Calculated properties

With rev-vdW-DF2, we obtain for GeSiC₃ (No. 166) (remark: without LO-TO splitting) a top optical phonon of 1150 cm-1.
With PET-MAD-S 1.6+D3(BJ) (machine-learned potential), we obtain for Be2Cd2Se3S (Cm) a volume of 21.0 Å³/atom.
Calculations on AlMgBa (No. 139) (uniaxial strain ε = +2% along [110]) with HSEsol yield a calculated band gap of 0.00 eV.
With rSCAN, we obtain for Ti₂CuAs₃ (No. 115) a density of states within about 0.2 eV of the Fermi level of 0.503 states/eV per atom.
With PET-OMat-S (machine-learned potential), we obtain for Zn₂SnCdTe₄ (No. 82) (remark: doubtful: the cell is unstable against strain in DFT) a bulk modulus of 34 GPa.
Calculations on CdCaF₄ (No. 141) (lattice parameters set to CaZnF₄ values) with HSE06+BSE yield a binding energy of the lowest direct exciton of 1.058 eV and a refractive index at 589 nm with excitons of 1.591.
Calculations on GaV (No. 63) with PET-OMat-S (machine-learned potential) (remark: without LO-TO splitting) yield a top optical phonon of 295 cm-1.
With DFT (r2SCAN), we obtain for Pb₇C₃ (No. 44) a density of 9.404 g/cm³, a mean distance to the nearest neighbour of 2.489 Å, a lattice constant a of 3.674 Å, a lattice constant b of 3.729 Å, a lattice constant c of 38.31 Å and a mean distance from the Pb site to its first shell of neighbours of 2.713 Å.
With DFT-PBEsol, we obtain for Zn₂HgCdTe₄ (No. 115) a bulk modulus of 46 GPa.
Calculations on V₆B₃C (No. 38) with DFT-PBEsol yield a bulk modulus of 287 GPa.
With DFT (r2SCAN), we obtain for Al₅As₄Sb (No. 82) (uniaxial strain ε = -0.8% along [001]) a lowest optical phonon at the zone centre (negative if imaginary) of 105.5 cm⁻¹, a mean lattice thermal conductivity at 300 K of 50.13 W/(m K), a lattice thermal conductivity across the c axis at 300 K of 50.64 W/(m K), a lattice thermal conductivity along the c axis at 300 K of 49.10 W/(m K) and a mean lattice thermal conductivity at 300 K with a single isotope of each element of 50.81 W/(m K).
Measurements on GaAs0.6Sb0.4 (alloy, F-43m) find a band gap of 0.95 eV (298 K, E0 transition; flash-evaporated films and bulk samples, optical measurement). With hybrid DFT (HSE06), we obtain for Ga5Sb2As3 (Cm) a calculated band gap of 0.81 eV.